amorphous oxide of Ga and Zn in the atomic ratio 1:1, Zn atom (neighbours O at 1.93, 1.99, 2.01 and 2.05 Å; nearest metal Zn at 3.16 Å; 2.34 Å from the defect) at interstitial H (charge +1; as a hydroxyl; nearest metals Zn at 2.3 Å, Ga at 2.6 Å, Ga at 2.6 Å, Zn at 2.6 Å and Zn at 2.7 Å)
functional: LAK on r2SCAN geometries
remark: such values missed their lab check; a learned potential made the glass; the sign means little, as η is near 1
QCC C_Q for Zn-67: 12.4 MHz
quadrupolar asymmetry parameter ηQ: 0.87